Computed values

| Compound | System | Theory | Remark | Result |
|---|---|---|---|---|
| F⁻-induced Si–C bond scission in Si(OSiH3)2(OH)–CH3 (low-k SiCOH cluster model) in aqueous solution | extra explicit waters: 3, etchant: 1 M, mechanism: associative | ωB97M-V/SMD//B3LYP-D4 | this method missed its lab check | complexation free energy at 25 °C (reactant complex minus separated reactants) 27.9 kJ/mol; first transition-state free energy referenced to the reactants at infinite separation (silicon–fluorine bond formation, 25 °C) 56.7 kJ/mol; Gibbs energy of the addition intermediate at 25 °C measured from the isolated reactants 46.0 kJ/mol; G_rel(TS2) at 25 °C (Si–C bond rupture and H transfer, separated reactants = 0) 169.6 kJ/mol; free energy of the product complex with respect to the isolated reactants at 25 °C -56.2 kJ/mol |
| Si–N bond-breaking reaction between OH⁻ and a cluster mimicking silicon nitride (Si(NHSiH3)(NH2)2-NHSiH3) under aqueous conditions | extra explicit waters: 3, etchant: 1 M, mechanism: associative | PBE0-D3(BJ)/SMD//B3LYP-D4 | this method missed its lab check | complexation free energy at 25 °C (reactant complex minus separated reactants) 25.9 kJ/mol; first transition-state free energy referenced to the reactants at infinite separation (silicon–oxygen bond formation, 25 °C) 61.6 kJ/mol; G_rel of the 1st intermediate (adduct, T = 25 °C, referenced to separated reactants) 34.6 kJ/mol; relative Gibbs energy of TS2 (hydrogen transfer, 25 °C, separated reactants as zero) 57.1 kJ/mol; relative free energy at 25 °C of the adduct formed as the second intermediate, with the sum of the isolated reactants set to zero 56.3 kJ/mol; free energy of the product complex with respect to the isolated reactants at 25 °C -12.7 kJ/mol |
| Ge–Si bond cleavage in Ge(SiH3)2F-SiH3 (a cluster model of SiGe) by HF in aqueous solution | extra explicit waters: 3, etchant: 1 M, mechanism: associative | ωB97M-V/SMD//B3LYP-D4 | this method missed its lab check | complexation free energy at 25 °C (reactant complex minus separated reactants) 24.7 kJ/mol; Gibbs energy of the addition intermediate at 25 °C measured from the isolated reactants 39.8 kJ/mol; free energy of the second transition state (Ge–Si bond breaking and hydrogen transfer) with respect to the isolated reactants at 25 °C 155.6 kJ/mol; free energy of the product complex with respect to the isolated reactants at 25 °C -3.8 kJ/mol |
| aqueous cleavage of the Ge-H bond of GeH(GeH3)2-H (a cluster model of germanium) by OH⁻ with N(CH3)4⁺ | reactants plus 3 explicit H2O, preformed etchant complex conc. 1 M, direct non-adduct route | LC-ωPBE-D3(BJ)/SMD//B3LYP-D4 | this method missed its lab check | complexation free energy at 25 °C (reactant complex minus separated reactants) 18.8 kJ/mol; Gibbs free energy of the intermediate (bond cleaved, new group on the central atom) relative to the separated reactants at 25 °C 114.6 kJ/mol; free energy of the product complex with respect to the isolated reactants at 25 °C 14.6 kJ/mol |